First-principles data

1. TiOCl [Pmmn]: r2SCAN, for the best-conducting or the mean polarisation energy ħω_pl of the lowest plasma resonance (highest-conductivity or mean polarisation) 2.35 eV
2. cubic ZnLi<sub>2</sub>Sb [F-43m]: r2SCAN+rVV10, for the best-conducting or the mean polarisation (remark: above a zero of ε1 at 1.03 eV that is too damped to count) energy ħω_pl of the lowest plasma resonance (highest-conductivity or mean polarisation) 13.15 eV
3. L21 SnTiPd<sub>2</sub>: r2SCAN, for the best-conducting or the mean polarisation (remark: above a zero of ε1 at 0.67 eV that is too damped to count) energy ħω_pl of the lowest plasma resonance (highest-conductivity or mean polarisation) 13.27 eV
4. NpTc3C [Pm-3m]: r2SCAN, for the best-conducting or the mean polarisation (remark: above a zero of ε1 at 1.49 eV that is too damped to count) energy ħω_pl of the lowest plasma resonance (highest-conductivity or mean polarisation) 12.84 eV
5. tetragonal AuK<sub>2</sub> [I4/mcm]: r2SCAN, for the best-conducting or the mean polarisation energy ħω_pl of the lowest plasma resonance (highest-conductivity or mean polarisation) 1.39 eV
6. PdTl [Pm-3m]: r2SCAN, for the best-conducting or the mean polarisation energy ħω_pl of the lowest plasma resonance (highest-conductivity or mean polarisation) 10.49 eV
7. tetragonal TlCaNa<sub>2</sub> [P4mm]: r2SCAN+rVV10, for the best-conducting or the mean polarisation energy ħω_pl of the lowest plasma resonance (highest-conductivity or mean polarisation) 8.86 eV
8. monoclinic Hg<sub>3</sub>PClF<sub>5</sub> [Cm]: r2SCAN+rVV10, for the best-conducting or the mean polarisation energy ħω_pl of the lowest plasma resonance (highest-conductivity or mean polarisation) 4.39 eV
9. orthorhombic Mg<sub>44</sub>Ba<sub>5</sub>P<sub>10</sub> [Cmmm], wavelength: 800, thickness: 10: r2SCAN, for the best-conducting or the mean polarisation (remark: above a zero of ε1 at 3.23 eV that is too damped to count) energy ħω_pl of the lowest plasma resonance (highest-conductivity or mean polarisation) 12.02 eV
10. tetragonal Cd<sub>2</sub>SrLi<sub>2</sub> [I4/mmm], wavelength: 230, thickness: 10: r2SCAN+rVV10, for the best-conducting or the mean polarisation energy ħω_pl of the lowest plasma resonance (highest-conductivity or mean polarisation) 7.13 eV
11. cubic Mo<sub>2</sub>SrO<sub>6</sub> [Fm-3m]: r2SCAN, for the best-conducting or the mean polarisation energy ħω_pl of the lowest plasma resonance (highest-conductivity or mean polarisation) 2.23 eV
12. LiCuAl5 [P4/mmm]: r2SCAN, for the best-conducting or the mean polarisation energy ħω_pl of the lowest plasma resonance (highest-conductivity or mean polarisation) 15.18 eV
13. tetragonal HgMg<sub>3</sub>Sr [P4/nmm]: r2SCAN, for the best-conducting or the mean polarisation energy ħω_pl of the lowest plasma resonance (highest-conductivity or mean polarisation) 10.30 eV
14. Nb2In7C [R-3m]: r2SCAN, for the best-conducting or the mean polarisation energy ħω_pl of the lowest plasma resonance (highest-conductivity or mean polarisation) 13.15 eV
15. tetragonal PbPd<sub>2</sub>Mg<sub>9</sub> [P4/mmm]: r2SCAN, for the best-conducting or the mean polarisation energy ħω_pl of the lowest plasma resonance (highest-conductivity or mean polarisation) 11.62 eV
16. Li2Pt3Al6 [P-3m1]: r2SCAN, for the best-conducting or the mean polarisation energy ħω_pl of the lowest plasma resonance (highest-conductivity or mean polarisation) 2.58 eV
17. cubic HgSrLi<sub>2</sub> [Fm-3m]: r2SCAN, for the best-conducting or the mean polarisation energy ħω_pl of the lowest plasma resonance (highest-conductivity or mean polarisation) 8.21 eV
18. cubic AlZnLi<sub>2</sub> [F-43m]: r2SCAN, for the best-conducting or the mean polarisation energy ħω_pl of the lowest plasma resonance (highest-conductivity or mean polarisation) 2.07 eV
19. tetragonal HgCaBa<sub>2</sub> [P4/mmm]: r2SCAN, for the best-conducting or the mean polarisation energy ħω_pl of the lowest plasma resonance (highest-conductivity or mean polarisation) 3.76 eV
20. tetragonal HgCaBa [I4mm], wavelength: 532, thickness: 10: PBEsol, for the best-conducting or the mean polarisation energy ħω_pl of the lowest plasma resonance (highest-conductivity or mean polarisation) 6.87 eV
21. TiFe [Pm-3m]: r2SCAN, for the best-conducting or the mean polarisation energy ħω_pl of the lowest plasma resonance (highest-conductivity or mean polarisation) 10.30 eV
22. tetragonal Al<sub>6</sub>PtCa [P4/mmm], wavelength: 633, thickness: 10: PBE, for the best-conducting or the mean polarisation energy ħω_pl of the lowest plasma resonance (highest-conductivity or mean polarisation) 14.45 eV
23. tetragonal Ti<sub>2</sub>O<sub>3</sub> [P-4m2], wavelength: 633, thickness: 10: PBEsol, for the best-conducting or the mean polarisation energy ħω_pl of the lowest plasma resonance (highest-conductivity or mean polarisation) 0.63 eV, photon energy for an interband contribution of 1 to the imaginary permittivity (light polarized along the best-conducting direction or polarization-averaged) 0.72 eV
24. tetragonal Lu<sub>4</sub>S<sub>5</sub> [I4/m]: r2SCAN, for the best-conducting or the mean polarisation energy ħω_pl of the lowest plasma resonance (highest-conductivity or mean polarisation) 2.06 eV